Simulation summary

An I atom (bonded to Ti, and to Hf of the surface) of intact adsorbed TiI4 on a-HfO2 with OH coverage of 6.7 nm⁻² (coverage 0.84 × 10¹⁴ cm⁻²) was studied in PBEsol ΔSCF on r2SCAN+rVV10 geometries (remark: not checked against measurements; one small patch, and a learned potential made the glass), where its core-level I 3d5/2 binding-energy shift (relative to I bonded to Ti in gaseous titanium tetraiodide) equals -2.69 eV.